{"formula": "Ca2ZnZrS5", "sg": "Cmc21", "xc": "r2SCAN", "remark": "without LO-TO splitting", "highest phonon wavenumber at q = 0 (without LO–TO splitting) [1/cm]": 361}
{"formula": "NiRhAsO6", "sg": "P-31c, #163", "xc": "r2SCAN+U", "remark": "without LO-TO splitting", "highest phonon wavenumber at q = 0 (without LO–TO splitting) [1/cm]": 686}